DFT results

cubic platinum dibismuthide
functional: PBEsol
density: 13.40 g/cm3
mean distance to the closest neighbouring atom: 2.777 angstrom
unit-cell edge length a: 6.724 angstrom
mean distance d<sub>avg</sub> of the 4 nearest atoms from the Bi site: 2.841 angstrom
experiment: density 13.526 g/cm³ (pyrite, 298 K), a = 6.683 Å (α, cubic, powder, X-ray diffraction)

Ga3AlP4 (P-43m)
functional: PBEsol
density: 3.702 g/cm3
mean distance to the closest neighbouring atom: 2.358 angstrom
unit-cell edge length a: 5.446 angstrom
mean distance d<sub>avg</sub> of the 4 nearest atoms from the P site: 2.358 angstrom

ordered GaSb<sub>0.5</sub>P<sub>0.5</sub> (P-4m2)
functional: PBEsol
density: 5.041 g/cm3
mean distance to the closest neighbouring atom: 2.459 angstrom
mean nearest-neighbour (NN) distance of antimony for a coordination number of 4: 2.593 angstrom
mean nearest-neighbour (NN) distance of phosphorus for a coordination number of 4: 2.414 angstrom

barium magnesium bismuth arsenide (Ba<sub>2</sub>Mg<sub>4</sub>BiAs<sub>3</sub>) (Cm)
functional: PBEsol
density: 4.764 g/cm3
mean distance to the closest neighbouring atom: 2.838 angstrom
unit-cell edge length a: 17.46 angstrom
unit cell dimension b: 4.561 angstrom
c-axis length: 7.901 angstrom
β angle of the conventional unit cell: 116.8 deg